crystal & space group & method & calculated band-gap energy [eV] \\
\hline
Fe₂NaAs₂ & I4/mmm, #139 & DFT-PBE & 0.0 \\